Calculated properties

gas-phase dissociative attachment (e + Mn(CF3)(CO)5 → CF3 + Mn(CO)5⁻)
functional: ωB97M-V//ωB97X-D3(BJ)
remark: not checked against measurements; far from the other functionals; the double hybrid and the other functionals disagree
thermochemical threshold Eth(0 K): 0.45 eV

gas-phase dissociative electron attachment e⁻ + Hdmamp → CH2NMe2 + (CH3)2COH⁻, parent molecule: 1-dimethylamino-2-methyl-2-propanol
functional: CCSD(T)//ωB97X-D3(BJ)
remark: not checked against measurements
thermochemical threshold Eth(0 K): 3.33 eV

the gas-phase ion-pair formation e⁻ + Mn(iPr-amd)2 → Mn(iPr-amd)⁺ + iPr-amd⁻ + e⁻, iPr-amd: N,N'-diisopropylacetamidinato
functional: r2SCAN-D4//ωB97X-D3(BJ)
remark: not checked against measurements
thermochemical threshold Eth(0 K): 7.93 eV

gas-phase e⁻ + SbCl3(OC4H8) → SbCl3 + [OC4H8]⁺ + 2 e⁻, thf: tetrahydrofuran
functional: B2GP-PLYP-D3(BJ)//ωB97X-D3(BJ)
remark: not checked against measurements
thermochemical threshold Eth(0 K): 9.82 eV